First-principles data

Calculations on the etch step HBr(g) → Br (on 1 Ga) + H (on 1 O) (HBr splitting its H-Br bond, starting over Ga and O) on fluorinated β-Ga2O3(010), with 2.9 terminal F and 8.7 bridging F per nm² (1.37 nm² cell) with r2SCAN+rVV10 (remark: the surface is metastable, as it has a lower form) yield a Br-H distance at the transition state (a bond that the reaction breaks) of 1.56 Å and a lower bound on the transition state's imaginary frequency of 430 cm-1. Calculations on the reaction Br* + H* → HBr(g) (recombinative desorption) at two bonded surface atoms (Ge-Br and Ge-H) on H/Si(110) surface, H-covered everywhere but the reaction site (surface cell area 1.25 nm²) with r2SCAN+rVV10 yield a Br-H distance at the transition state (a bond that the reaction forms) of 1.49 Å, a Ge-H distance at the transition state (a bond that the reaction breaks) of 2.32 Å, a Ge-Br distance at the transition state (a bond that the reaction breaks) of 2.88 Å and a lower bound on the transition state's imaginary frequency of 55 cm-1. With r2SCAN+rVV10, we obtain for the etch step HBr(g) → Br (on 1 Al) + H (on 3 Al) (HBr breaking its H-Br bond) on bare Al(111) (1.10 nm² cell) a Br-H distance at the transition state (a bond that the reaction breaks) of 1.63 Å and a lower bound on the transition state's imaginary frequency of 360 cm-1.